Simulation summary

With Tersoff (force field), we obtain for ordered Ge0.375Si0.625 in P3m1 (applied [1-100]–[0001] shear of +3.38%) an energy relative to the unstrained structure of 3.698 meV per atom and a shear stress of 1.666 GPa.
Calculations on 1T-SnSe2 with rev-vdW-DF2 yield a computed direct gap E_g,dir of 0.674 eV. As measured, it has a smallest direct gap of 1.97 eV (CdI2 type, single crystal, 77 K, allowed direct transitions, optical absorption edge).
Calculations on 6H-SiC in P63mc with RPBE yield an enthalpy of formation of -0.3 eV per atom. As measured, it has a formation enthalpy of -65.2 kJ/mol (6H, 298 K).
With PBEsol, we obtain for Ti8CN7 in Cmmm (+1% equibiaxial strain in (001)) a DOS near E_F (about ±0.4 eV) of 0.397 states/eV per atom.